Relaxed structures from a DFT study of interstitial K at the 90° Shockley partial in Si (Fd-3m)

They can include metastable forms and reference structures, such as a clean host or a free molecule. Learned potentials proposed many of the starting structures, and made any amorphous part.

The defect in the dipole's cell (KSi576, charge +1), relaxed in r2SCAN:
577
Lattice="18.8433 -18.9121 -0.0004 21.0148 18.9121 -0.0003 0 0 15.3992" pbc="T T T"
Si 16.461 -12.997 0.024
Si 23.099 -12.978 0.034
Si 18.677 -12.204 0.025
Si 25.272 -12.135 0.033
Si 11.929 -9.844 0.013
Si 7.477 -6.648 0.039
Si 9.709 -5.788 0.034
Si 35.893 0.386 0.048
Si 35.373 2.723 0.049
Si 32.938 6.67 0.009
Si 28.488 9.868 0.02
Si 15.187 12.161 0.045
Si 21.77 12.199 0.019
Si 17.38 12.941 0.003
Si 23.981 12.996 0.032
Si 17.313 15.274 0.017
Si 21.032 -16.148 0.072
Si 16.566 -15.357 0.061
Si 9.702 -3.372 0.056
Si 31.953 -2.836 0.15
Si 5.085 -2.747 0.089
Si 38.096 -0.409 0.086
Si 8.649 2.9 0.121
Si 4.361 3.579 0.084
Si 23.893 15.355 0.066
Si 19.469 16.136 0.057
Si 4.763 -0.391 0.236
Si 2.514 0.406 0.152
Si 9.096 0.622 0.52
Si 32.503 -0.6 0.723
Si 11.361 0.63 1.416
Si 28.8 -0.47 1.724
Si 15.738 -0.399 1.688
Si 24.64 0.405 1.721
Si 19.89 -3.551 1.83
Si 26.45 -3.556 1.844
Si 13.15 -3.477 1.815
Si 15.448 -2.745 1.816
Si 22.124 -2.742 1.829
Si 34.75 -0.627 1.795
Si 22.385 -0.391 1.763
Si 17.997 0.391 1.757
Si 18.275 2.74 1.818
Si 24.94 2.751 1.835
Si 11.775 2.912 1.779
Si 20.509 3.545 1.833
Si 27.232 3.499 1.846
Si 13.988 3.598 1.802
Si 14.051 5.937 1.844
Si 13.037 -13.069 1.939
Si 15.287 -12.252 1.937
Si 15.277 -9.868 1.912
Si 21.955 -9.839 1.913
Si 28.524 -9.792 1.87
Si 17.514 -9.075 1.906
Si 10.811 -9.028 1.942
Si 24.152 -9.026 1.909
Si 30.742 -6.776 1.874
Si 17.551 -6.707 1.869
Si 24.174 -6.681 1.876
Si 10.829 -6.623 1.947
Si 13.086 -5.858 1.869
Si 19.785 -5.912 1.867
Si 26.381 -5.899 1.864
Si 28.665 -2.821 1.872
Si 31.578 2.728 1.917
Si 34.082 3.444 1.921
Si 20.625 5.903 1.868
Si 27.317 5.876 1.885
Si 29.574 6.646 1.948
Si 16.258 6.699 1.868
Si 22.856 6.699 1.879
Si 9.688 6.804 1.859
Si 16.286 9.042 1.911
Si 29.601 9.046 1.948
Si 22.899 9.06 1.912
Si 11.904 9.818 1.868
Si 18.486 9.837 1.912
Si 25.128 9.85 1.923
Si 18.462 12.188 1.947
Si 17.732 -16.153 1.974
Si 19.921 -15.347 1.989
Si 19.797 -12.992 1.952
Si 21.994 -12.193 1.953
Si 32.931 -6.014 1.994
Si 6.324 -5.883 1.97
Si 6.257 -3.512 2.004
Si 35.093 -2.923 1.968
Si 8.476 -2.648 2.017
Si 39.079 0.402 2.04
Si 5.447 2.77 2.022
Si 7.573 3.665 2.033
Si 7.512 5.997 1.963
Si 25.114 12.219 1.954
Si 20.66 12.98 1.951
Si 20.572 15.331 1.979
Si 22.76 16.144 1.999
Si 32.908 -3.691 2.078
Si 1.46 -0.406 2.075
Si 30.923 0.34 2.168
Si 5.819 0.423 2.19
Si 8.097 -0.311 2.379
Si 12.375 -0.305 3.41
Si 14.666 0.404 3.589
Si 27.759 0.368 3.638
Si 16.548 -3.546 3.747
Si 12.03 -2.648 3.732
Si 19.069 -0.406 3.689
Si 25.554 -0.396 3.704
Si 21.32 0.403 3.702
K 33.122 1.177 3.714
Si 14.992 2.748 3.718
Si 17.214 3.535 3.747
Si 10.775 3.763 3.729
Si 18.637 -9.847 3.835
Si 25.225 -9.825 3.839
Si 14.164 -9.061 3.834
Si 20.852 -9.055 3.832
Si 27.422 -9.05 3.797
Si 14.197 -6.677 3.797
Si 20.876 -6.699 3.797
Si 27.419 -6.731 3.788
Si 29.638 -6.059 3.79
Si 16.45 -5.911 3.789
Si 23.088 -5.897 3.795
Si 29.64 -3.754 3.789
Si 23.176 -3.544 3.763
Si 18.808 -2.758 3.753
Si 25.389 -2.752 3.759
Si 28.284 2.691 3.813
Si 21.59 2.754 3.757
Si 23.845 3.55 3.767
Si 17.321 5.891 3.788
Si 23.959 5.911 3.801
Si 10.78 6.068 3.772
Si 12.998 6.746 3.773
Si 19.536 6.69 3.797
Si 26.209 6.686 3.817
Si 19.576 9.046 3.833
Si 13.002 9.067 3.797
Si 26.251 9.064 3.846
Si 15.205 9.821 3.846
Si 21.79 9.843 3.842
Si 21.019 -16.156 3.928
Si 16.618 -15.339 3.892
Si 16.455 -12.986 3.868
Si 23.087 -12.993 3.884
Si 18.674 -12.204 3.868
Si 25.258 -12.157 3.882
Si 11.925 -9.862 3.862
Si 7.479 -6.651 3.889
Si 9.711 -5.789 3.884
Si 9.704 -3.373 3.905
Si 5.083 -2.748 3.941
Si 37.989 -0.455 3.933
Si 35.731 0.298 3.896
Si 35.445 2.76 3.861
Si 4.35 3.568 3.937
Si 30.676 5.836 3.909
Si 32.929 6.644 3.875
Si 28.49 9.865 3.875
Si 15.184 12.151 3.907
Si 21.768 12.201 3.877
Si 17.363 12.965 3.887
Si 23.98 12.995 3.885
Si 17.294 15.31 3.939
Si 23.889 15.354 3.921
Si 19.468 16.112 3.917
Si 31.757 -2.861 3.984
Si 2.504 0.401 4.014
Si 8.651 2.9 3.97
Si 30.608 3.44 3.96
Si 4.758 -0.393 4.092
Si 31.006 -0.653 4.442
Si 9.101 0.623 4.368
Si 11.365 0.631 5.264
Si 28.847 -0.674 5.403
Si 15.739 -0.399 5.539
Si 17.999 0.389 5.611
Si 24.562 0.42 5.645
Si 11.775 2.913 5.628
Si 28.521 -9.793 5.72
Si 30.736 -6.784 5.726
Si 17.555 -6.701 5.72
Si 24.142 -6.716 5.726
Si 26.343 -5.958 5.712
Si 13.088 -5.86 5.718
Si 19.786 -5.91 5.719
Si 19.886 -3.551 5.686
Si 26.372 -3.632 5.691
Si 13.152 -3.478 5.665
Si 28.574 -2.965 5.688
Si 15.45 -2.746 5.667
Si 22.117 -2.745 5.689
Si 22.337 -0.392 5.655
Si 18.276 2.738 5.669
Si 24.916 2.761 5.707
Si 20.509 3.544 5.686
Si 27.202 3.522 5.733
Si 13.988 3.598 5.651
Si 14.05 5.937 5.693
Si 20.625 5.901 5.719
Si 16.258 6.696 5.719
Si 22.856 6.698 5.731
Si 9.688 6.803 5.709
Si 11.905 9.812 5.723
Si 17.701 -16.158 5.842
Si 19.898 -15.358 5.843
Si 13.086 -13.035 5.795
Si 19.782 -13.003 5.802
Si 15.314 -12.222 5.793
Si 21.98 -12.208 5.802
Si 21.938 -9.857 5.763
Si 15.291 -9.849 5.762
Si 17.523 -9.064 5.757
Si 24.133 -9.054 5.76
Si 10.813 -9.032 5.792
Si 10.832 -6.625 5.795
Si 32.912 -5.97 5.818
Si 6.326 -5.884 5.819
Si 34.996 -2.783 5.846
Si 34.19 3.499 5.818
Si 27.308 5.893 5.753
Si 7.511 5.996 5.813
Si 29.567 6.656 5.824
Si 16.285 9.038 5.764
Si 22.9 9.059 5.763
Si 29.6 9.052 5.808
Si 18.484 9.835 5.764
Si 25.129 9.85 5.775
Si 18.458 12.185 5.805
Si 25.116 12.219 5.804
Si 20.653 12.988 5.807
Si 32.848 -3.63 5.893
Si 6.26 -3.513 5.853
Si 8.479 -2.649 5.865
Si 1.409 -0.408 5.913
Si 34.595 -0.443 5.943
Si 38.998 0.391 5.885
Si 31.899 2.691 5.937
Si 5.449 2.769 5.871
Si 7.574 3.665 5.882
Si 20.564 15.342 5.85
Si 22.753 16.147 5.851
Si 5.828 0.424 6.036
Si 8.103 -0.31 6.227
Si 32.2 0.285 6.281
Si 12.376 -0.305 7.26
Si 27.974 0.317 7.383
Si 14.666 0.404 7.439
Si 25.695 -0.404 7.505
Si 14.199 -6.674 7.648
Si 27.421 -6.733 7.641
Si 29.642 -6.056 7.645
Si 16.452 -5.909 7.641
Si 23.091 -5.896 7.649
Si 29.637 -3.753 7.628
Si 16.547 -3.546 7.601
Si 23.183 -3.54 7.619
Si 18.806 -2.758 7.609
Si 25.4 -2.752 7.61
Si 12.031 -2.648 7.581
Si 19.052 -0.406 7.557
Si 21.293 0.406 7.582
Si 14.99 2.75 7.569
Si 28.355 2.664 7.62
Si 21.581 2.755 7.617
Si 17.211 3.533 7.596
Si 23.835 3.557 7.634
Si 10.775 3.763 7.58
Si 17.32 5.888 7.637
Si 10.78 6.068 7.623
Si 12.998 6.745 7.625
Si 19.534 6.688 7.647
Si 13.002 9.065 7.65
Si 16.456 -12.997 7.724
Si 23.086 -12.993 7.733
Si 18.671 -12.208 7.723
Si 25.258 -12.158 7.732
Si 11.931 -9.857 7.713
Si 18.636 -9.848 7.687
Si 25.225 -9.826 7.689
Si 14.17 -9.056 7.685
Si 20.851 -9.056 7.684
Si 27.423 -9.052 7.65
Si 20.878 -6.698 7.65
Si 7.48 -6.648 7.742
Si 9.713 -5.79 7.733
Si 30.704 5.814 7.749
Si 23.955 5.917 7.659
Si 26.205 6.696 7.678
Si 32.947 6.653 7.725
Si 19.577 9.044 7.682
Si 26.25 9.071 7.702
Si 15.198 9.84 7.686
Si 21.789 9.844 7.69
Si 28.49 9.87 7.731
Si 15.169 12.177 7.735
Si 21.769 12.202 7.723
Si 17.349 12.99 7.724
Si 23.98 12.998 7.731
Si 21.017 -16.154 7.775
Si 16.557 -15.357 7.756
Si 9.706 -3.373 7.754
Si 31.769 -2.889 7.848
Si 5.085 -2.745 7.786
Si 37.939 -0.406 7.822
Si 2.499 0.402 7.837
Si 35.667 0.39 7.846
Si 35.358 2.748 7.762
Si 8.651 2.901 7.82
Si 30.684 3.401 7.815
Si 4.349 3.568 7.784
Si 17.254 15.342 7.766
Si 23.894 15.357 7.767
Si 19.431 16.151 7.767
Si 4.755 -0.391 7.925
Si 9.104 0.624 8.216
Si 31.297 -0.626 8.316
Si 11.366 0.632 9.114
Si 29.035 -0.62 9.209
Si 15.731 -0.399 9.395
Si 26.426 -3.591 9.537
Si 13.15 -3.477 9.516
Si 19.895 -3.547 9.539
Si 28.641 -2.906 9.534
Si 15.447 -2.746 9.518
Si 22.13 -2.741 9.542
Si 22.397 -0.391 9.488
Si 17.986 0.391 9.471
Si 24.657 0.403 9.456
Si 18.267 2.739 9.522
Si 24.953 2.751 9.542
Si 11.776 2.915 9.479
Si 20.499 3.545 9.538
Si 13.988 3.602 9.502
Si 14.049 5.942 9.547
Si 15.322 -12.213 9.645
Si 15.297 -9.842 9.614
Si 21.95 -9.845 9.614
Si 28.523 -9.793 9.573
Si 17.528 -9.059 9.608
Si 10.817 -9.029 9.642
Si 24.145 -9.038 9.611
Si 30.742 -6.782 9.581
Si 17.56 -6.696 9.572
Si 24.164 -6.696 9.578
Si 10.832 -6.623 9.646
Si 13.088 -5.858 9.569
Si 19.792 -5.905 9.572
Si 26.37 -5.927 9.564
Si 27.252 3.493 9.554
Si 20.621 5.901 9.568
Si 27.327 5.873 9.589
Si 16.256 6.702 9.563
Si 22.849 6.704 9.582
Si 9.688 6.803 9.561
Si 16.283 9.045 9.602
Si 22.898 9.064 9.612
Si 11.906 9.815 9.576
Si 18.482 9.843 9.605
Si 25.125 9.858 9.624
Si 18.457 12.195 9.636
Si 20.653 12.994 9.647
Si 17.708 -16.145 9.685
Si 19.903 -15.348 9.691
Si 13.093 -13.018 9.655
Si 19.793 -12.994 9.653
Si 21.99 -12.198 9.653
Si 32.923 -5.981 9.674
Si 6.323 -5.874 9.665
Si 6.26 -3.506 9.7
Si 35.003 -2.772 9.7
Si 8.48 -2.647 9.713
Si 39.062 0.41 9.714
Si 31.963 2.652 9.74
Si 5.446 2.77 9.72
Si 34.183 3.524 9.679
Si 7.572 3.666 9.732
Si 7.511 5.996 9.664
Si 29.587 6.638 9.664
Si 29.608 9.043 9.653
Si 25.115 12.225 9.652
Si 20.561 15.349 9.678
Si 22.754 16.149 9.692
Si 32.867 -3.649 9.754
Si 1.446 -0.402 9.752
Si 34.637 -0.423 9.815
Si 5.825 0.424 9.876
Si 8.101 -0.309 10.071
Si 32.363 0.319 10.146
Si 12.37 -0.305 11.111
Si 28.066 0.324 11.214
Si 25.765 -0.396 11.346
Si 14.658 0.405 11.291
Si 12.028 -2.648 11.431
Si 19.073 -0.405 11.398
Si 21.328 0.404 11.414
Si 14.988 2.748 11.419
Si 17.207 3.539 11.447
Si 10.775 3.764 11.43
Si 18.646 -9.84 11.538
Si 25.233 -9.817 11.54
Si 14.172 -9.051 11.535
Si 20.861 -9.047 11.535
Si 27.43 -9.038 11.501
Si 14.2 -6.67 11.498
Si 20.891 -6.689 11.501
Si 27.437 -6.717 11.493
Si 29.657 -6.033 11.499
Si 16.454 -5.905 11.491
Si 23.107 -5.884 11.5
Si 29.669 -3.726 11.483
Si 16.549 -3.543 11.45
Si 23.21 -3.529 11.468
Si 18.809 -2.755 11.458
Si 25.436 -2.737 11.459
Si 28.393 2.67 11.464
Si 21.588 2.755 11.456
Si 23.842 3.551 11.46
Si 17.317 5.895 11.485
Si 23.958 5.913 11.498
Si 10.78 6.071 11.475
Si 19.533 6.689 11.493
Si 26.207 6.691 11.507
Si 12.996 6.753 11.479
Si 19.577 9.043 11.522
Si 13.001 9.077 11.508
Si 26.251 9.069 11.541
Si 15.206 9.829 11.535
Si 21.788 9.847 11.538
Si 21.019 -16.15 11.625
Si 16.575 -15.343 11.606
Si 16.469 -12.985 11.573
Si 23.091 -12.987 11.585
Si 18.683 -12.199 11.573
Si 25.262 -12.151 11.583
Si 11.933 -9.849 11.566
Si 7.477 -6.64 11.583
Si 9.711 -5.786 11.581
Si 9.704 -3.371 11.604
Si 5.085 -2.745 11.635
Si 38.036 -0.399 11.643
Si 35.812 0.419 11.627
Si 35.381 2.762 11.6
Si 30.735 3.379 11.626
Si 4.35 3.573 11.635
Si 30.72 5.802 11.594
Si 32.952 6.665 11.578
Si 28.486 9.88 11.564
Si 15.19 12.159 11.58
Si 21.768 12.205 11.567
Si 17.366 12.981 11.566
Si 23.98 12.999 11.58
Si 17.288 15.331 11.596
Si 23.892 15.358 11.612
Si 19.458 16.15 11.606
Si 31.807 -2.881 11.71
Si 2.522 0.408 11.683
Si 8.651 2.903 11.67
Si 4.769 -0.388 11.775
Si 9.095 0.624 12.067
Si 31.412 -0.607 12.21
Si 11.359 0.63 12.965
Si 29.124 -0.585 13.069
Si 15.735 -0.398 13.238
Si 22.417 -0.389 13.33
Si 17.992 0.393 13.308
Si 24.685 0.405 13.29
Si 11.773 2.912 13.329
Si 28.529 -9.78 13.425
Si 17.563 -6.692 13.421
Si 24.18 -6.683 13.429
Si 30.75 -6.745 13.444
Si 13.087 -5.856 13.418
Si 19.796 -5.901 13.419
Si 26.389 -5.907 13.415
Si 26.461 -3.569 13.392
Si 13.149 -3.476 13.365
Si 19.902 -3.543 13.385
Si 28.679 -2.86 13.387
Si 15.446 -2.744 13.366
Si 22.139 -2.736 13.385
Si 18.273 2.742 13.367
Si 24.941 2.755 13.375
Si 20.507 3.547 13.383
Si 27.224 3.507 13.365
Si 13.986 3.598 13.351
Si 14.05 5.936 13.394
Si 20.623 5.905 13.416
Si 27.318 5.884 13.425
Si 16.256 6.701 13.417
Si 22.855 6.7 13.426
Si 9.691 6.813 13.412
Si 11.906 9.842 13.434
Si 17.712 -16.146 13.537
Si 19.907 -15.345 13.544
Si 13.108 -13.009 13.501
Si 19.796 -12.99 13.504
Si 15.332 -12.205 13.494
Si 21.994 -12.192 13.504
Si 15.302 -9.836 13.464
Si 21.957 -9.838 13.465
Si 17.532 -9.054 13.458
Si 10.813 -9.021 13.489
Si 24.154 -9.027 13.461
Si 10.83 -6.618 13.495
Si 32.95 -5.996 13.517
Si 6.324 -5.881 13.517
Si 35.056 -2.781 13.523
Si 34.208 3.533 13.524
Si 7.515 6.003 13.515
Si 29.567 6.677 13.471
Si 16.285 9.043 13.457
Si 22.899 9.061 13.459
Si 29.599 9.067 13.484
Si 18.489 9.826 13.45
Si 25.128 9.851 13.471
Si 18.47 12.171 13.474
Si 25.114 12.221 13.501
Si 20.66 12.989 13.496
Si 20.572 15.344 13.525
Si 22.762 16.149 13.542
Si 32.928 -3.672 13.589
Si 6.257 -3.51 13.551
Si 8.476 -2.648 13.564
Si 1.478 -0.399 13.601
Si 34.83 -0.411 13.553
Si 39.109 0.414 13.558
Si 31.997 2.668 13.58
Si 5.451 2.773 13.569
Si 7.576 3.67 13.582
Si 5.822 0.426 13.734
Si 8.097 -0.31 13.926
Si 32.63 0.368 13.942
Si 12.372 -0.305 14.96
Si 28.091 0.346 15.061
Si 14.663 0.404 15.138
Si 19.067 -0.404 15.237
Si 25.777 -0.392 15.193
Si 21.318 0.406 15.245
Si 14.199 -6.671 15.348
Si 20.888 -6.69 15.348
Si 27.475 -6.666 15.345
Si 16.452 -5.907 15.339
Si 23.104 -5.883 15.346
Si 16.548 -3.543 15.297
Si 23.209 -3.527 15.313
Si 18.807 -2.755 15.301
Si 25.436 -2.733 15.304
Si 12.028 -2.648 15.282
Si 14.991 2.748 15.268
Si 28.327 2.702 15.282
Si 21.591 2.756 15.304
Si 17.212 3.536 15.296
Si 30.609 3.495 15.337
Si 23.849 3.55 15.31
Si 10.774 3.761 15.279
Si 17.32 5.892 15.336
Si 23.959 5.912 15.348
Si 10.781 6.067 15.322
Si 12.998 6.744 15.323
Si 19.536 6.691 15.346
Si 13.005 9.065 15.348
Si 18.642 -9.845 15.387
Si 25.25 -9.795 15.39
Si 14.169 -9.052 15.383
Si 20.857 -9.048 15.384
Si 27.45 -9.001 15.351
Si 29.695 -5.923 15.359
Si 29.742 -3.574 15.359
Si 30.684 5.877 15.395
Si 26.21 6.685 15.36
Si 19.577 9.047 15.38
Si 26.251 9.064 15.393
Si 15.205 9.829 15.391
Si 21.79 9.842 15.388
